First-principles data

Compound, Space group, Method, Result
tetragonal Y2Pt4AgGe3, P-4m2, r2SCAN meta-GGA, electron occupation of the 4s subshell per germanium atom 1.4; EF-referenced center of mass of the occupied Ge 4s partial DOS -9.48 eV; electron occupation of the 4p subshell per germanium atom 3.0; EF-referenced center of mass of the occupied Ge 4p partial DOS -4.11 eV
tetragonal Ca2Pt4ZnAl3, P-4m2, r2SCAN meta-GGA, volume 18.4 Å³/atom
orthorhombic YScZn10, Pmmm, r2SCAN meta-GGA, volume 16.1 Å³/atom
V12CoSi3, Pmmm, r2SCAN meta-GGA, elastic constant C44 103 GPa; elastic constant C55 105 GPa; elastic constant C66 88.8 GPa
cubic PdPtGe, F-43m, r2SCAN meta-GGA, volume 16.5 Å³/atom
triclinic Ba2Cu2VF12, P-1, r²SCAN+U, E_f -3.09 eV per atom
monoclinic EuAgW2O8, C2/m, r2SCAN meta-GGA, Eu-projected spin moment magnitude from a calculation with spin-orbit coupling 5.93 μB; spin contribution to the total magnetic moment with SOC 5.98 μB per formula unit
La2NbRh3As4, P-4m2, r2SCAN meta-GGA, EFG tensor eigenvalue Vzz for La -1.79 ×10²¹ V/m²; quadrupole asymmetry parameter for lanthanum 0.33; absolute value of the nuclear quadrupole coupling constant of lanthanum 8.92 MHz; position of the highest-frequency peak in the lanthanum NQR spectrum 1.89 MHz; EFG tensor eigenvalue Vzz for Nb 2.72 ×10²¹ V/m²; quadrupole asymmetry parameter for niobium 0.00
tetragonal CaPdZnGe2, I-4m2, r2SCAN meta-GGA, unscreened plasma energy of the conduction electrons 5.04 eV; lowest unscreened intraband plasma energy over electric-field directions 4.93 eV; lowest plasmon energy 14.71 eV; solar absorptance at zero transmittance 46 %; daylight transmission at 10 nm thickness 35 %; spectral extent of optical hyperbolicity 0.00 eV
orthorhombic Sr2YNi2GaO7, Ima2, r²SCAN+U, magnetization M 0.00 μB per atom
cubic Fe2BeP, Fm-3m, r2SCAN meta-GGA, C_abs/V of a small sphere in water (400–700 nm) 12 μm²/μm³; C_abs/V of a small sphere in water (700–1350 nm) 9.3 μm²/μm³
tetragonal SrMgSn, P4/nmm, r2SCAN meta-GGA, wavelength at the reflectance minimum 420 nm; reflectance R(λ_dip) 50 %